r2SCAN + transition-state theory with a kT/h prefactor run on N vacancy near the interface of Si₃N₄ on polar Al₀.₂₅Ga₀.₇₅N surfaces, 1.4 Å into the amorphous Si3N4 from interface 2, the N face, (000-1), of Al0.25Ga0.75N against Si3N4, total charge +1, reaction: the N vacancy + H2 → 2 H on its cations (remark: one path at one site in one model; the bonds that change differ from those named; not checked against measurements) finished: log10 of the zero-point-corrected reverse rate per second (at 125 °C) = -0.5, log10 of the zero-point-corrected reverse rate per second (at 400 °C) = 5.2
PBEsol run on clean β-Si₃N₄(0001) surface, band of the symmetric N-C stretch of CH3 bonded to N (mixed with the rock of CH3 bonded to N; Si-N stretch of N bonded to two C and Si; one mode per cell) at the reacting site after the step SiMe3(NMe2) → SiMe3* + NMe2*, computational cell 1.5 nm² in area (remark: not checked against measurements; the product may have lower forms) finished: infrared intensity (per cell, field normal to the surface) = 24 km/mol
ωB97X-D3(BJ) run on WOCl₄ + HBr → W(OH)BrCl₄ (addition, gas phase) finished: Hirshfeld charge on the W in the product = 0.61 e
optB88-vdW//rev-vdW-DF2 run on the reaction CH3OH* → CH2OH* + H* on Ir(111) precovered with 1.9 hfac per nm², 1.61 nm² cell, hfac: hexafluoroacetylacetonate (remark: the same calculation in rev-vdW-DF2 missed its lab check on clean surfaces' barriers) finished: activation barrier from the adsorbed reactant = 1.03 eV, reverse activation barrier from the separately adsorbed products = 0.89 eV